| compound | space group | system | theory | remark | result |
|---|---|---|---|---|---|
| ordered Ge0.1Si0.9 | I-4, tetragonal | -1.6% (001) biaxial strain | Tersoff (force field) | - | cell volume per atom 20.0 Å³ per atom |
| 4H-SiC | P63mc | +4.5% biaxial strain in the (0001) plane, other dimensions held | PBE | - | mean nearest-neighbor separation 1.918 Å; distance from carbon to the closest atom in its first coordination shell 1.914 Å; distance from carbon to the furthest atom in its first coordination sphere 1.967 Å |
| C6Mo3NbW2 | P3m1, trigonal | under uniaxial strain of +1.5% in the [11-20] direction | r2SCAN | - | density of electronic states g(E) within roughly 0.4 eV on either side of the Fermi level 0.271 states/eV per atom; energy relative to the unstrained structure 3.420 meV per atom; uniaxial tensile stress (negative in compression) 7.081 GPa |
| C2In2NaTl | P-6m2, hexagonal | - | PBE | - | cell volume per atom 20.8 Å³ per atom |
| Pt4Si3Ge | Pm | +3% biaxial strain in the (001) plane, other dimensions held | r2SCAN | - | mean nearest-neighbor separation 2.435 Å; distance from platinum to the closest atom in its first coordination shell 2.405 Å; distance from platinum to the furthest atom in its first coordination sphere 3.102 Å |
| InLu3N4 | I4/mmm, tetragonal | - | PET-OMAD-S (machine-learned potential) | - | second-order elastic constant C44 144.2 GPa; ν_VRH 0.122; speed of sound (longitudinal, polycrystalline) 5.056 km/s; transverse sound velocity vt of the polycrystalline aggregate 3.316 km/s; elastic-constant Debye temperature TD 463.4 K |
| NaFeNb2O6 | P4/mmm | at 10 GPa | PBE | - | lattice constant a 3.908 Å; lattice constant c 7.813 Å; crystal density 5.019 g/cm³; mean nearest-neighbor separation 2.111 Å |
| C2SiTa | P3m1, trigonal | P3m1 configuration, 38% heteroatomic pairs | PBEsol | - | cell volume per atom 12.1 Å³ per atom |
| cubic CaO3Zr | - | same cell size and shape as SrZrO3 | PBE0@PBE | - | calculated Eg^dir 6.332 eV |
| Sc2AlN3 | I4/mmm | -1.2% biaxial strain in the (110) plane | PBE | - | energy relative to the unstrained structure 4.359 meV per atom; mean in-plane normal stress in the tension-positive convention -5.417 GPa |
| AlNbO4 | P-4m2, tetragonal | - | PBE | - | calculated energy band gap 2.20 eV |
| HfZrO4 | - | sheet, +1% uniaxial strain in its plane, at right angles to a shortest lattice vector | GLLB-SC | - | calculated Eg^dir 7.809 eV |
| Cd2HgTe3 | I-4m2, tetragonal | -0.8% (001) biaxial strain | Stillinger-Weber (force field) | without LO-TO splitting | highest phonon wavenumber at q = 0 (without LO–TO splitting) 200 cm-1 |
| FeNiCdPb | P4mm | - | PBEsol | - | formation energy 0.38 eV per atom |
| Zn4SeTe3 | R3m | -1.5% uniaxial strain along [0001] | PBE | - | energy relative to the unstrained structure 1.599 meV per atom; uniaxial tensile stress (negative in compression) -1.153 GPa |
| GaAl4As5 | Imm2 | -0.5% uniaxial strain along [001] | PBE | - | cell volume per atom 23.7 Å³ per atom |
| ordered MnS0.5Se0.5 | C2/m, monoclinic | uniaxial ε_[001] = +1.6%, ε⊥ = 0 | PBEsol | doubtful | conduction-band effective mass 0.83 mₑ |
| As2BiO8Sb | Pm, monoclinic | under uniaxial strain of +3% in the [001] direction | rVV10 | - | cell volume per atom 15.3 Å³ per atom |
| AsBGaSb | R3m, rhombohedral | - | revPBE | - | cell volume per atom 21.3 Å³ per atom |
| Cd2Mg | C2/m, monoclinic | +2% (001) biaxial strain | MACE-MPA-0 (machine-learned potential) | - | cell volume per atom 22.3 Å³ per atom |
| AlHf | P-6m2, hexagonal | under uniaxial strain of -1% in the [1-100] direction | PBEsol | - | cell volume per atom 19.1 Å³ per atom |
| PtNi5 | Cmmm | spins alternating (100) planes | PBE | doubtful: the run may have ended in a false, metastable or unconverged electronic or spin state | net magnetic moment μ 0.00 Bohr magnetons per atom |
| Cs2NbO6Ta | Pmm2, orthorhombic | - | r2SCAN | - | distance from niobium to the furthest atom in its first coordination sphere 1.986 Å |
| Co2NiSn6 | P-3m1 | - | vdW-DF-cx | - | calculated energy band gap 0.00 eV |
| Ag6InSn | P4/mmm, tetragonal | -4.5% (001) biaxial strain | PBEsol | - | cell volume per atom 17.4 Å³ per atom |
| rock-salt ZrC | Fm-3m | - | AM05 | - | density of electronic states g(E) within roughly 0.2 eV on either side of the Fermi level 0.154 states/eV per atom; average band velocity magnitude at EF 5.610 10⁵ m/s |
| FeTaP2I2 | P-6m2 | +1.6% biaxial strain in the (0001) plane, other dimensions held | PBE+D3(BJ) | - | density of electronic states g(E) within roughly 0.2 eV on either side of the Fermi level 0.673 states/eV per atom; electron spin polarization in an energy window around EF -39.96 %; largest atomic spin magnetic moment 1.497 μ_B; mean in-plane normal stress in the tension-positive convention 2.037 GPa |
| SSeW | - | atomically thin sheet | LDA | doubtful | ionisation energy 5.32 eV |
| O4TaTi | Cmmm, orthorhombic | - | HSEsol | - | largest atomic spin magnetic moment 0.734 μ_B |
| B2N3Sc | R32, rhombohedral | - | rVV10 | - | cell volume per atom 11.1 Å³ per atom |
| MnSe2 | Pa-3, cubic | antiferromagnetic order between adjacent (111) planes | PBE | - | cell volume per atom 17.4 Å³ per atom |
| Cd3O4Sr | Pm-3m, cubic | same cell size and shape as SrEu3O4 | PBE | - | GH 29.75 GPa; Hill Young's modulus EH 75.78 GPa; second-order elastic constant C11 75.05 GPa; second-order elastic constant C12 46.14 GPa; second-order elastic constant C44 48.04 GPa; ν_VRH 0.274 |